Simulation summary

Calculations on TaTiBi$_3$O$_9$ [P2$_1$] with hybrid DFT (HSE06) yield a calculated direct band gap of 4.29 eV, a calculated band gap in the presence of spin-orbit coupling of 3.60 eV and a calculated E$_g$^dir (with SOC) of 3.80 eV.

Calculations on Ga$_4$PtIr [I4$_1$/amd] with DFT (r2SCAN) yield a Fermi-level DOS including spin-orbit effects of 0.45 per eV per atom.

Calculations on LaTa3O9 [P21/m] with r²SCAN shifted to the HSE06 gap yield a photon energy at which the direct absorption coefficient reaches 1 μm⁻¹ of 4.91 eV, a calculated E$_{onset}$ − E$_g$ of 0.22 eV, a photon energy at which the direct absorption coefficient reaches 10 μm⁻¹ of 5.09 eV, a direct-transition absorption coefficient α(589 nm) of 0.00 per μm and a theoretical maximum power conversion efficiency of a 0.5 μm thick solar cell from direct absorption of 0.0 %.

Calculations on GaHCl2 [C2/c] with r²SCAN+rVV10 yield a modulus of the hydrogen nuclear quadrupole coupling e²Qq/h of 0.084 MHz and a max. NQR freq. (H) of 0.063 MHz.

Calculations on YbNdSe$_3$ [Cmcm] with r²SCAN+rVV10 (remark: 4f moments left out) yield a logarithmic derivative of the magnetic moment with respect to volume of -0.47 and a K of 65.7 GPa.

Calculations on ZnRuSc$_2$C [P4/mmm] with DFT (r2SCAN) yield a V$_{zz}$ at the Sc nucleus of -7.78 ×10²¹ V/m², an EFG asymmetry parameter η at the Sc site of 0.55, a modulus of the scandium nuclear quadrupole coupling e²Qq/h of 41.4 MHz, a max. NQR freq. (Sc) of 8.59 MHz, a V$_{zz}$ at the Ru nucleus of -23.8 ×10²¹ V/m² and an EFG asymmetry parameter η at the Ru site of 0.00.

Calculations on CrKSeS [R3m] with r²SCAN shifted to the HSE06 gap yield a refractive index at 589 nm (E ⊥ c) of 3.01 and an index of refraction along c at a wavelength of 589 nm of 2.58.

With DFT (r2SCAN), we obtain for Ag4OF3 [C2/m] an average Ag Bader charge of 0.79 e, an average O Bader charge of -0.95 e and an average F Bader charge of -0.74 e.

With DFT (r2SCAN), we obtain for Ca2ScRuO6 [P21/c] an average Ca Bader charge of 1.60 e, an average Sc Bader charge of 2.08 e, an average Ru Bader charge of 2.14 e and an average O Bader charge of -1.24 e.

Calculations on Cu$_2$BiGdO$_2$Se$_2$ [P4mm] with DFT (r2SCAN) yield a minimum Bi–O interatomic distance of 2.30 Å, a minimum Gd–O interatomic distance of 2.30 Å and a minimum Cu–Se interatomic distance of 2.48 Å.

With r²SCAN+rVV10, we obtain for PaHSI [R3m] a net spin moment of 0.25 μ_B/atom.

Calculations on Al$_2$Au$_6$Ag [Amm2] with DFT (r2SCAN) yield an average Bader volume of Ag of 17.1 Å3, an average Bader volume of Au of 22.5 Å3 and an average Bader volume of Al of 6.2 Å3.

With DFT (r2SCAN), we obtain for Sc5AuGa2 [I4/mcm] a modulus of rigidity of 37.8 GPa, an E-modulus of 98.4 GPa, a Poisson ratio (ν) of 0.30, a D$_{calc}$ of 5.58 g/cc, a K of 82.6 GPa and a universal anisotropy of 0.29.

With DFT (r2SCAN), we obtain for ZrRhPtGa [I-4m2] an average Zr Bader charge of 1.74 e, an average Rh Bader charge of -0.75 e, an average Pt Bader charge of -1.24 e and an average Ga Bader charge of 0.25 e.

With DFT (r2SCAN), we obtain for Ag$_2$MgBa$_8$ [Cm] a resistivity × MFP, worst axis of 76.3 ×10⁻¹⁶ Ω m² and a charge-current spin polarization P$_j$ of -16 %.

Calculations on NpAlLaO$_6$ [P$\bar{3}$1c] with DFT (r2SCAN) yield a spacing between the uppermost valence band and the next one of like spin of 0.00 eV and a splitting between the highest spin-up and highest spin-down valence states of 0.51 eV.